When the band of the rock of NH2 bonded to Si (7 modes per cell) at the reacting site before the step N-H* + MoF6 → N-MoF5* + HF on NH2/NH-terminated β-Si3N4(0001) (6.0 NH2 nm⁻², 6.0 NH nm⁻²) (in-plane cell area of 1.5 nm²) is calculated with r2SCAN+rVV10 (remark: not checked against measurements), the IR intensity per cell with the field normal to the surface is 33 km/mol.

When the band of the rock of CH3 bonded to Si (mixed with the antisymmetric Si-C stretch of CH3 bonded to Si; the 2nd highest in wavenumber of 3 such; 2 modes per cell) at the reacting site after the step O-H* + SiMe3(OEt) → O-SiMe3* + EtOH on amorphous SiO2 slab bearing 4.1 OH per square nanometer of surface (in-plane cell area of 1.5 nm²) is calculated with rev-vdW-DF2 (remark: not checked against measurements; one small patch, and a learned potential made the glass; the product may have lower forms), the IR intensity per cell with the field normal to the surface is 11 km/mol.